{"compound": "interstitial B at the coincidence interface of NiAl(110) with bcc Ta(110)", "system": "solute in its most stable interstice, coverage 1 atom per 0.70 nm², 2 surface cells matched to 3, twisted by 0°, Ta lattice strained 0.1% and 0.1%", "method": "DFT-r2SCAN", "remark": "not checked against measurements; an idealized interface, with no sites tried inside the Ta", "segregation energy relative to an interstitial site in bulk NiAl (negative = favourable) [eV]": -4.14}
{"compound": "amorphous In-Ga oxide (In:Ga = 1:5)", "method": "HISS", "remark": "a learned potential made the glass; larger cells give narrower gaps", "calculated electronic band gap, tail states included [eV]": 4.13}
{"compound": "gas-phase MoFCl3 fragmenting into MoFCl2 and atomic chlorine", "method": "CCSD(T)//ωB97X-D3(BJ)", "remark": "not checked against measurements", "bond dissociation energy D_0 [eV]": 3.30}
{"compound": "Pd(110)", "method": "RPBE", "remark": "the slab's magnetism may be an artefact", "workfunction [eV]": 4.67}
{"compound": "InGaZnO4 with an amorphous structure", "system": "O atom (bonded to 1 In, 1 Ga and 1 Zn; 3.74 Å from the defect) at an O vacancy (charge +2; the missing O was bonded to 1 In and 3 Zn; nearest metals Zn at 2.2 Å, In at 2.2 Å, Zn at 2.4 Å, Zn at 2.5 Å and Zn at 3.3 Å)", "method": "HSE06 on r²SCAN geometries", "remark": "such values missed their lab check; a learned potential made the glass", "NQCC C_Q for ¹⁷O [MHz]": 4.75}
{"compound": "bond scission of adsorbed CH3CH2CH that gives CH3CH2C* and H* on iridium (211)", "method": "r²SCAN+rVV10//rev-vdW-DF2", "remark": "the same calculation in rev-vdW-DF2 missed its lab check", "intrinsic activation energy of the surface step, from the adsorbed reactant [eV]": 0.23}
{"compound": "the reaction CH3C(CH2)CH3* → CH3C(CH)CH3* + H* on Cu(111)", "method": "harmonic transition-state theory on optB88-vdW//rev-vdW-DF2", "remark": "the same calculation in rev-vdW-DF2 missed its lab check on barriers", "log10 of the rate constant of the forward reaction in s⁻¹ at 200 °C": -3.1, "log10 of the rate constant of the forward reaction in s⁻¹ at 300 °C": -0.3, "log10 of the rate constant of the forward reaction in s⁻¹ at 400 °C": 1.6, "log10 of the reverse rate constant in s⁻¹ at 300 °C, per site at unit coverages": 6.1, "reactive sticking coefficient at 300 °C (log10)": -11.3}
{"compound": "Ga-doped wurtzite Al0.67Sc0.33N with Ga on 16.7% of cation sites", "system": "(0001) film, +1% biaxial strain, one Al24Sc16Ga8N48 SQS, lowest-barrier unconstrained switching path found, 48 f.u.", "method": "r²SCAN+rVV10", "remark": "not checked against measurements", "activation barrier for ferroelectric switching [meV per formula unit]": 69.0}
{"compound": "gaseous Zr(CH2SiMe3)Cl3", "system": "name: trichloro(trimethylsilylmethyl)zirconium", "method": "ωB97M-V//ωB97X-D3(BJ)", "Zr 4d contribution to the orbital occupied by the extra electron at the optimized anion geometry [%]": 74, "Cl 3p contribution to the orbital occupied by the extra electron at the optimized anion geometry [%]": 10, "Zr 5s contribution to the orbital occupied by the extra electron at the optimized anion geometry [%]": 7, "fraction of the relaxed anion's excess-electron orbital outside the occupied free-atom shells [%]": 7, "excess-electron orbital RMS radius (optimised anion) [Å]": 1.7}
{"compound": "hydroxylated β-Ga2O3(010), with 5.8 terminal OH and 5.8 bridging OH per nm²", "system": "N atom (in C6H6N; bonded to H and C, and to Ga of the surface) of the adsorbed product of the step OH* + aniline → NHPh* + H2O, coverage 0.73 per nm²", "method": "r²SCAN ΔSCF on r²SCAN+rVV10 geometries", "remark": "its lab check passed, but had no case like this; the product may have lower forms", "E_B(N 1s) (adsorbate-free surface E_vac = 0, calibrated to one experimental line) [eV]": 402.36}
{"compound": "amorphous HfO2 surface with an OH density of 6.7 nm⁻²", "system": "reaction O-H* + Ru(EtCp)2 → O-Ru(EtCp)* + EtCpH (Ru(EtCp)2 = bis(ethylcyclopentadienyl)ruthenium) at a full inhibitor layer of butanethiol (bound by BuSH + OH* → C4H9S* + H2O; 3.3 per nm²), less one molecule per cell,, 1.19 nm² supercell, gas pressure 10 Pa", "method": "transition-state theory on rev-vdW-DF2//r²SCAN+rVV10", "remark": "not checked against measurements; a lower path may exist; one patch of a glass that a learned potential made; the product can fall back, so it assumes a further step that takes 1 s; with estimated vibrations", "log10 of the net turnover frequency in s⁻¹ at 150 °C, neglecting competing reactions": -19.7, "log10 of the net turnover frequency in s⁻¹ at 250 °C, neglecting competing reactions": -15.4, "log10 of the net turnover frequency in s⁻¹ at 350 °C, neglecting competing reactions": -12.7}
{"compound": "cubic GaAs", "space_group": "F-43m", "system": "Na_i at the (111) ESF, defect charge of +1", "method": "r²SCAN (VASP)", "Bader charge of Na at the lowest-energy site in or adjacent to the fault [e]": 0.8, "minimum Na–As separation for the most stable site at or adjacent to the fault [Å]": 2.731, "QTAIM charge of Na at a site remote from the fault [e]": 0.8, "d_min(Na–Ga) far from the fault [Å]": 2.638}
{"compound": "CH3 adsorbed on Sc/Si-terminated ScSi(010) (axes c < a < b)", "method": "detailed balance with unit sticking on r²SCAN+rVV10//rev-vdW-DF2", "remark": "the same calculation in rev-vdW-DF2 missed its lab check on binding energies; the program warned about an electronic state", "log10 k_des (s⁻¹) at 200 °C": -6.9, "log10 k_des (s⁻¹) at 300 °C": -3.0, "log10 k_des (s⁻¹) at 400 °C": -0.3}
{"compound": "beta-Si3N4", "space_group": "P63/m", "system": "Mg on Si's site next to a vacancy of N, on the N site with 3 Si neighbours at a mean 1.74 Å, net spin 1 μB at charge -2 and 0 μB at charge -3", "method": "DFT-r2SCAN", "remark": "the pair isn't bound at some charges", "ΔQ (-2/-3) [amu^½ Å]": 1.37, "largest single-atom relaxation between charge states -2 and -3 [Å]": 0.11}
{"compound": "homogeneous gas reaction NbI5 + SiH3 → NbI4 + SiH3I (abstraction route)", "method": "PW6B95-D3(BJ)//ωB97X-D3(BJ)", "remark": "the same calculation in ωB97M-V missed its lab check on transition metals' reaction enthalpies", "molar reaction enthalpy Δ_rH at T = 298 K [kJ/mol]": -174.8}
{"compound": "O-deficient, Sr-doped monoclinic HfO2 (P21/c), 3.12% of cation sites holding Sr and 1.56% of O sites empty for charge neutrality", "system": "epitaxially strained to the (111) plane of the polar phase at -1% biaxial strain, in its own lowest-energy orientation, single Hf31SrO63 SQS", "method": "HSE06 on r²SCAN+rVV10 geometries", "remark": "not checked against measurements; the monoclinic phase is strongly distorted", "calculated energy gap (counting any defect levels) [eV]": 5.47}
{"compound": "electron-induced heterolytic cleavage SnH3I → SnH2I⁺ + H⁻ in the gas phase", "method": "ωB97M-V//ωB97X-D3(BJ)", "remark": "not checked against measurements", "thermodynamic threshold energy at 0 K [eV]": 9.88}
{"compound": "cubic BAs", "space_group": "F-43m", "system": "C atom occupying a B lattice site, charge-neutral paramagnetic centers with 1 unpaired electron, N_def = 1×10^20 cm^-3", "method": "PBEsol (partly with r²SCAN force constants) + T-matrix and Boltzmann transport", "remark": "the same calculation in r2SCAN missed its lab check; leaves out scattering by the defect's spin or reorientation; rough, as its electronic state depends on the k-points; sensitive to a small gap between the defect's levels", "κ_L reduction at 300 K [%]": 80, "added lattice thermal resistivity Δ(1/κ_L) at 300 K [m K/kW]": 3.2}
{"compound": "gas-phase reaction Si(CH3)3(NHSi(CH3)3) + Si(O)(OSiH3)3 → Si(CH2)(CH3)2(NHSi(CH3)3) + Si(OH)(OSiH3)3", "system": "second reactant: a molecular model of a non-bridging oxygen, which is an Si-O radical; surface modeled: silica", "method": "transition-state theory with Eckart tunneling on ωB97M-V//ωB97X-D3(BJ)", "remark": "not checked against measurements; overstated, as the saddle lies below the reactants", "log10 rate constant (cm3 molecule-1 s-1, 100 °C, high-P limit)": -14.7, "log10 rate constant (cm3 molecule-1 s-1, 200 °C, high-P limit)": -15.4, "log10 rate constant (cm3 molecule-1 s-1, 300 °C, high-P limit)": -15.8, "log10 rate constant (cm3 molecule-1 s-1, 400 °C, high-P limit)": -16.1}
{"compound": "the gas-phase dissociative ionization e⁻ + InH3 → InH2 + H⁺ + 2 e⁻", "method": "PBE0-D3(BJ)//ωB97X-D3(BJ)", "remark": "not checked against measurements", "thermodynamic threshold energy at 0 K [eV]": 16.55}
{"compound": "bare Ru(0001) versus methylated amorphous SiO2 (a model of SiOCH), with 2.8 Si-CH3 and 1.4 OH per nm²", "system": "initial uptake of tricarbonyl(trimethylenemethane)ruthenium after the inhibitor benzenethiol (100 Pa; a full layer wherever it stays), precursor at 10 Pa", "method": "transition-state theory on rev-vdW-DF2//r²SCAN+rVV10 (no better than guessing on published processes)", "remark": "this method missed its lab check on sticking probabilities; first steps on ideal surfaces, not a film's selectivity; one patch of a glass that a learned potential made; the limits are for a further step that takes 1 s or no time; the slab may have a lower form; this approach missed its lab check on selectivity; uptake on Ru(0001) is rough; uptake on SiOCH may be too low", "lower bound on the uptake rate on Ru(0001) relative to that on SiOCH at 250 °C, as log10": -2.5, "lower bound on the uptake rate on Ru(0001) relative to that on SiOCH at 350 °C, as log10": -2.2, "upper end of the range of log10(rate on Ru(0001) / rate on SiOCH) for uptake at 250 °C": -0.1, "upper end of the range of log10(rate on Ru(0001) / rate on SiOCH) for uptake at 350 °C": 2.0}
{"compound": "amorphous In-Ga-Zn oxide (In:Ga:Zn = 2:1:1)", "system": "O atom (neighbours Ga at 1.88 Å (which has 4 O), In at 2.12 Å (5 O), In at 2.27 Å (6 O), In at 2.51 Å (5 O); 2.84 Å from the defect) at an O vacancy holding one H (charge +1; as H on metal; the missing O was bonded to 3 In and 1 Ga; nearest metals In at 2.0 Å, Ga at 2.0 Å, In at 2.7 Å, In at 3.3 Å and Ga at 3.6 Å)", "method": "LAK ΔSCF on r²SCAN geometries", "remark": "not checked against measurements; a learned potential made the glass; without the cell's charged background, about 0.2 eV higher per unit of positive charge", "core-electron binding energy shift ΔCEBE of O 1s from the O mean in the defect-free film [eV]": 0.58}
{"compound": "gas-phase reaction YHCl2 → YCl2 + H", "method": "PBE0-D3(BJ)", "reactant Y-H distance to the leaving group [Å]": 1.965, "Wiberg-Mayer bond order to the leaving group (total)": 0.79, "relaxed force constant of the bond that breaks [N/m]": 130, "total Bader charge of the departing ligand in the reactant complex [e]": -0.66, "unrelaxed electronic dissociation energy [kJ/mol]": 290}
{"compound": "gas-phase silylation Ru(Me-amd)2(CO)2 + SiH4 → Ru(Me-amd)(SiH3)(CO)2 + HMe-amd", "system": "HMe-amd: N,N'-dimethylacetamidine, Me-amd: N,N'-dimethylacetamidinate", "method": "ωB97X-V", "newly formed Ru–Si bond distance in product 1 [Å]": 2.32, "Mayer bond order (MBO) of the newly formed Ru–Si bond in the first product": 1.08, "first product's Hirshfeld charge on ruthenium [e]": 0.31}
{"compound": "the gas-phase reaction Mg(SiMe3)Cl → MgCl + SiMe3", "method": "r²SCAN-D4//PBE0-D3(BJ)", "remark": "not checked against measurements", "DH_298 (bond dissociation enthalpy) [kJ/mol]": 211.8}
{"compound": "[Ca(NH3)(H2O)7]²⁺(aq)", "system": "square antiprismatic, spin multiplicity 1", "method": "ωB97M-V/SMD//B3LYP-D4 with no outer waters", "Ca–NH3 Wiberg bond index": 0.07, "lowest Ca–H2O bond order (Wiberg)": 0.05, "maximum calcium–water bond order (Wiberg)": 0.06}
{"compound": "diamond cubic Si", "space_group": "Fd-3m", "system": "interstitial vanadium atom, charge +1, spin 2, about D2d symmetry, nucleus: V with 10 Si at 2.47 to 2.75 Å, part of the defect and with the most spin", "method": "DFT-HSE06", "remark": "transition-metal guests' couplings missed their lab check; the ground state is unsure; the orbital term is left out, and may be large", "A(⁵¹V) principal value (smallest in magnitude) [MHz]": -43.8, "principal ⁵¹V hyperfine coupling constant of intermediate magnitude [MHz]": -43.8, "⁵¹V principal hyperfine parameter A_ii of greatest magnitude [MHz]": -82.6, "core part of the ⁵¹V Fermi-contact hyperfine constant A_FC [MHz]": -165}
{"compound": "amorphous In-Ga-Zn oxide (In:Ga:Zn = 5:1:6)", "system": "O atom (neighbours Zn at 1.95 Å (which has 4 O), Zn at 1.95 Å (4 O), In at 2.12 Å (5 O), Zn at 2.14 Å (5 O)), defect-free, quenched sample 4, 1 eV broadening, energy scale calibrated to ZnO's measured peak", "method": "LAK with a full core hole on r²SCAN geometries", "remark": "not checked against measurements; a learned potential made the glass", "σ_peak (O K-edge absorption, 1st of 3 peaks) [Mb]": 0.97, "O K-edge absorption cross section at the 2nd of 3 peaks [Mb]": 0.60, "maximum cross-section of the 3rd of 3 peaks in the O K-edge absorption spectrum [Mb]": 0.57}
{"compound": "amorphous SiO2 with 4.1 OH per nm²", "system": "tetrakis(dimethylamido)molybdenum adsorbed on a full inhibitor layer of acetic acid (bound by AcOH + OH* → C2H3O2* + H2O; 3.4 per nm²), 1.45 nm² cell", "method": "transition-state theory on optB88-vdW//r²SCAN+rVV10", "remark": "not checked against measurements; one patch of a glass that a learned potential made; the slab has a lower form; with estimated vibrations", "log10 of the rate coefficient for molecular desorption in s⁻¹ at 150 °C": 11.2}
{"compound": "alpha-Al2O3", "system": "Os atom occupying an Al lattice site, charge -1, atom: Al with 6 O at 1.79 to 2.01 Å, 3.3 Å from the defect", "method": "HSE06 ΔSCF on r²SCAN geometries", "remark": "such values missed their lab check, which had only other elements", "Al 2p binding energy shift with respect to the pristine bulk [eV]": -0.54}
{"compound": "tetragonal (P42/nmc) ZrO2 co-doped with 3.12 at.% Sc and 3.12 at.% Ta (cation basis)", "system": "fully relaxed, single Zr30ScTaO64 SQS", "method": "r²SCAN+rVV10", "remark": "this method missed its lab check; functionals disagree widely", "mean static relative permittivity at constant strain": 61.8, "minimum principal value of the static relative permittivity tensor at fixed strain": 18.8, "intermediate principal value of the clamped static dielectric tensor": 79.1, "largest principal low-frequency dielectric constant, clamped (fixed strain)": 87.4}
{"compound": "the reaction Ta(NH3)Cl4* → Ta(HCl)(NH2)Cl3* on N-terminated ε-TaN(10-11)", "method": "optB88-vdW//rev-vdW-DF2", "remark": "this method puts whole depositions too far uphill", "reaction energy relative to isolated adsorbed species, without coadsorbate interactions [eV]": 0.96}